Calculated properties

1. dissociative electron ionisation of an isolated CHClBr₂ molecule giving neutral CHClBr, Br⁺ and 2 outgoing electrons: B2GP-PLYP-D3(BJ)//ωB97X-D3(BJ) (remark: this method's mean absolute error is over its lab check's limit) thermochemical threshold energy at 0 K 14.14 eV
2. gas-phase silylation Cu(P(CH3)3)(acac) + SiH4 → Cu(P(CH3)3)(SiH3) + Hacac, Hacac: acetylacetone (enol), acac: acetylacetonate: ωB97X-D3(BJ) reaction entropy at 298 K and 1 bar 29.1 J/(mol K), zero-point contribution to the reaction enthalpy 8.5 kJ/mol
3. zirconium monocarbide (ZrC) (space group Fm3̄m), H bound to the C vacancy, hydrogen with 6 Zr in its first coordination shell: DFT-r2SCAN shortest H-Zr distance 2.47 Å, distance of H from the nearest ideal C site (a vacated one) 0.00 Å
4. dissociative electron ionisation of an isolated Nb(O)H₂ molecule giving neutral NbH₂, O⁺ and 2 outgoing electrons: r2SCAN-D4//ωB97X-D3(BJ) (remark: not checked against measurements) thermochemical threshold energy at 0 K 21.52 eV
5. copper dialuminide (CuAl₂) (space group I4/mcm), Ti substitutional on Al: optB86b-vdW on r2SCAN geometries (remark: not checked against measurements) solution energy (against bulk Ti and bulk Al) -0.20 eV
6. amorphous SiO₂ slab bearing 4.1 OH per square nanometer of surface, band of the bend of OH bonded to Si (mixed with the Si-O stretch of OH bonded to Si; motion of the slab's own bonds; the 2nd highest in wavenumber of 4 such; one mode per cell) at the reacting site before the step O-H* + Hf(NEtMe)4 → O-Hf(NEtMe)3* + HNEtMe, in-plane cell area of 1.5 nm²: r2SCAN+rVV10 (remark: not checked against measurements; one small patch, and a learned potential made the glass) infrared intensity (per cell, field normal to the surface) 1.9 km/mol
7. interstitial C at the NiAl(110)/Ta-terminated WC-type TaN(0001) interface, 1 solute per 1.51 nm², 13:20 surface unit cell match, twist angle 16.1°, TaN strain 1.5% and -0.6%: DFT-PBEsol (remark: the same calculation in r2SCAN missed its lab check; an idealized interface, with no sites tried inside the TaN; a lower, rearranged form isn't counted; the conductor would break within itself first) Rice-Wang change in the work of separation per solute atom (negative if embrittling) (solute on the TaN fracture surface) 0.00 eV
8. clean tungsten (110) surface, MoCl5 adsorbed on a full inhibitor layer of ethanol (bound by EtOH → C2H5O* + ½ H2; 6.7 per nm²), supercell area 1.48 nm², p_gas = 10 Pa: transition-state theory on r2SCAN+rVV10 (remark: not checked against measurements; each molecule is taken to wait as the bound ion; the adsorbed precursor is ionized, so this holds only at about one per cell; with estimated vibrations) log10 of the equilibrium fractional coverage by the intact molecule, ignoring reactions (400 °C) 0.0